DFT results

r²SCAN+rVV10 run on Sr2BiF [Cmce] finished: electrons per atom (filled shells, Bi 6s) = 1.8, band centre from the valence band top (filled shells, Bi 6s) = -10.06 eV, electrons per atom (filled shells, Bi 6p) = 4.9, band centre from the valence band top (filled shells, Bi 6p) = -1.53 eV, electrons per atom (filled shells, F 2p) = 5.8, band centre from the valence band top (filled shells, F 2p) = -7.53 eV
r²SCAN run on NiIrZn2 [P4/mmm] finished: plasma frequency = 5.58 eV, rms Fermi velocity = 7.32 ×10⁵ m/s, resistivity times mean free path = 12.4 ×10⁻¹⁶ Ω m², lowest plasma frequency = 5.07 eV, highest plasma frequency = 5.82 eV, resistivity times mean free path along best axis = 11.3 ×10⁻¹⁶ Ω m²
r²SCAN+U+rVV10 run on CrF3 [C2/m] finished: mean electron effective mass = 4.60 electron masses
r²SCAN+rVV10 shifted to the HSE06 gap run on MnGaAlSe4 [I-4] finished: refractive index at 589 nm (across c) = 2.56, refractive index at 589 nm (along c) = 2.55
r²SCAN run on Sr2Zn4AlGe3 [P-4m2] finished: plasma frequency = 4.15 eV, rms Fermi velocity = 8.10 ×10⁵ m/s, resistivity times mean free path = 26.7 ×10⁻¹⁶ Ω m², lowest plasma frequency = 1.29 eV, highest plasma frequency = 5.00 eV, resistivity times mean free path along best axis = 18.8 ×10⁻¹⁶ Ω m²
r²SCAN+rVV10 run on C9H13NO6S [P21] finished: mean Bader basin volume (C) = 9.8 Å³, mean Bader basin volume (H) = 4.4 Å³, mean Bader basin volume (O) = 17.3 Å³, mean Bader basin volume (N) = 11.7 Å³, mean Bader basin volume (S) = 5.1 Å³
r²SCAN run on ScMgAu [P-62m] finished: volume = 20.1 Å³ per atom
r²SCAN run on SrPtIn [Pnma] finished: states at Fermi level with spin-orbit coupling = 0.49 per eV per atom
r²SCAN run on Y4PdIn [F-43m] finished: magnetisation = 0.043 T, spin polarisation at Fermi level = 26 %
r²SCAN run on RuRh4 [I4/m], 99Ru Mössbauer spectroscopy finished: isomer shift against Ru metal (Ru) = -0.08 mm/s, quadrupole coupling (Ru) = 0.02 mm/s, field gradient Vzz (Ru) = 0.26 ×10²¹ V/m², field gradient's asymmetry (Ru) = 0.00
r²SCAN run on MnCo2 [I4/mmm] finished: quadrupole coupling size (Co) = 12.3 MHz, highest NQR line (Co) = 2.63 MHz
r²SCAN+rVV10 shifted to the HSE06 gap run on C12H24MnN10O10 [P-1] finished: refractive index at 589 nm (at 30° from b) = 1.46, refractive index at 589 nm (at 54° from c) = 1.76, refractive index at 589 nm (at 41° from c) = 1.78
r²SCAN run on Ca2PdPt2 [Immm] finished: field gradient Vzz (Ca) = -2.41 ×10²¹ V/m², field gradient's asymmetry (Ca) = 0.44, quadrupole coupling size (Ca) = 2.38 MHz, highest NQR line (Ca) = 0.499 MHz, field gradient Vzz (Pd) = 5.96 ×10²¹ V/m², field gradient's asymmetry (Pd) = 0.84
r²SCAN run on BaPdCuSi2 [I-4m2] finished: elastic constant (C11) = 149 GPa, elastic constant (C12) = 54.7 GPa, elastic constant (C13) = 63.2 GPa, elastic constant (C33) = 56.0 GPa, elastic constant (C44) = 49.6 GPa, elastic constant (C66) = 34.9 GPa
r²SCAN run on Mg3Al2N4 [C2/c] finished: mean Bader charge (Mg) = 1.70 e, mean Bader charge (Al) = 2.46 e, mean Bader charge (N) = -2.51 e
r²SCAN run on Ni3Rh3Zn [R-3] finished: formation energy = -0.06 eV per atom